Computed values

Compound	Symmetry	System	Functional	Remark	Result
MgSnSi2O7	C2	Al substituting for Si, 1 in 6	r²SCAN	-	lattice parameter along the a axis 6.366 angstrom; b-axis lattice constant 8.502 angstrom; lattice constant c 4.769 angstrom; mean dopant-site bond length (CN = 4) 1.764 angstrom; ΔV/V (per-atom volumes) 1.196 %
tetragonal Hg2Mg3Se5 (100) surface	I-4m2, #119	4.3 Å slab	HSE06	-	average nearest-neighbor distance 2.524 angstrom; separation of the film's two opposite outermost atomic planes 3.412 angstrom; minimum atomic pair distance r_min 2.487 angstrom
monoclinic V3SrO8 (100) surface	C2/m, #12	12.9 Å slab	PBEsol	-	WF 5.01 eV
orthorhombic Zn3Zr2 (001) surface	Cmcm, #63	4.2 Å slab	HSE06	-	density of states N(E) averaged over approximately EF ± 0.2 eV 0.747 states/eV per atom
A15 V3Ge	Pm-3n, #223	Pd incorporated on the Ge sublattice (Pd(Ge)), sublattice concentration 1/8	PET-OMAD-S (machine-learned potential)	-	ΔE_sub 0.93 eV
tetragonal GaIn3Mg12	P4/mmm, #123	neutral In-on-Mg antisite defect (In(Mg)) (site 3 of 5), pure-element reservoirs, 32-atom supercell	PET-MAD-S 1.6 (machine-learned potential)	-	formation energy -0.04 eV
tetragonal CoRuSc4	I422, #97	neutral Sc-on-Co antisite defect (Sc(Co)), pure-element reservoirs, 24-atom supercell	r2SCAN+rVV10	-	formation energy 1.59 eV
monoclinic MoNbTa3S10	Cm, #8	Cl incorporated on the S sublattice (Cl(S)) (site 7 of 10), sublattice concentration 1/30	r2SCAN+D3(BJ)	doubtful: the average over energy may be far from the value at the Fermi level itself, and can even change the other way	density of states N(E) averaged over approximately EF ± 0.4 eV 0.504 states/eV per atom
CeY3S6	P21/m	(010) surface, 7.8 Å film	PBEsol	-	net spin moment 0.10 μB per atom
monoclinic Sr3V2O8 (strontium orthovanadate)	C2, #5	(100)-oriented surface, 4.4 Å slab	BLYP	-	ionization energy 4.65 eV
monoclinic Pt2Se3Te	P2/m, #10	neutral missing Se atom (v(Se)) (site 3 of 3), 24-atom simulation cell	HSE12	-	density of states N(E) averaged over approximately EF ± 0.4 eV 0.216 states/eV per atom
triclinic CrGe2F6	P-1, #2	-	rVV10	-	calculated widest band gap in the vicinity of the Fermi level 0.697 eV; calculated energy separation between the highest filled and lowest empty states 0.697 eV
rhombohedral Pd2Cr2C (10-11) surface	R-3m, #166	9.6 Å slab	PBEsol	-	density of states N(E) averaged over approximately EF ± 0.2 eV 1.011 states/eV per atom; spin polarization near the Fermi level 12.29 %; maximum local spin moment 1.678 μ_B
tetragonal Cd2SrGe2	I4/mmm, #139	neutral C interstitial defect (C(i)), 25-atom simulation cell	PBEsol	-	density of states N(E) averaged over approximately EF ± 0.4 eV 0.347 states/eV per atom
Nb3V5	Cmmm	-	HSE06	doubtful: it includes the strain energy of another functional's geometry	enthalpy of formation 0.01 eV atom⁻¹
triclinic GaPdF6	P-1, #2	neutral missing F atom (v(F)) (site 3 of 3), pure-element reservoirs, 32-atom supercell	HSE06	doubtful: it includes the strain energy of another functional's geometry	formation energy 1.34 eV